DFT results

Calculations on a substitutional phosphorus dopant neighboring a substitutional silicon dopant in diamond-cubic germanium (exp. lattice, q = +1, C3v) with DFT (PBEsol) yield a length of the Si–P bond at the defect center in a supercell of 64 lattice sites with single-k-point sampling of 2.349 angstrom.